Computed values

crystal  space group  case  functional  theoretical smallest direct gap [eV]
ordered Hf0.5Zr0.5Cl4  P2  -  DFT (LDA)  3.516
ordered Hf0.25Zr0.75O2  C222  -  hybrid DFT (HSE06)  5.699
ordered Si2.5Ge0.5N4  Pm  +1.5% uniaxial strain along [100], other dimensions held  DFT-PBEsol  4.039
WTe2  -  isolated sheet  HSE06@PBE  1.694
InSbNi2O6  R3  +2% biaxial strain in the (0001) plane, other dimensions held  DFT (r2SCAN)  1.076
Pb2HfTiO6  Pmm2  -  DFT-PBE  2.268
TiGeSi2O8  P3m1  -  DFT-PBEsol  4.634
CaHgZn2S4  P3m1  -  SCAN  1.292